{"formula": "Sc3Ru2Ir", "sg": "P4/mmm", "xc": "r2SCAN", "modulus of the iridium nuclear quadrupole coupling e²Qq/h [MHz]": 62.1, "highest ν_NQR(Ir) [MHz]": 31.1}